Calculated properties

CaLaSe2 [I41/amd], S substituting for Se, 1 in 16 by HSE06 (remark: doubtful: it includes the strain energy of another functional's geometry) -> substitution energy E_sub -0.19 eV
Ge7Si7C2 [P1], N substituting for C (next to 4 Si), 1 in 4 by SevenNet-0 (machine-learned potential) -> substitution energy E_sub -1.22 eV
In5PAs3Sb [#5], Si_As (site 2 of 3), 1-in-9 replacement by r2SCAN+SOC (remark: doubtful: it includes the strain energy of another functional's geometry) -> substitution energy E_sub 1.73 eV
Ni3Au5 [Cmmm], Pd substituting for Au (site 1 of 3), 1 in 20 by MACE-MPA-0 (machine-learned potential) -> substitution energy E_sub -0.27 eV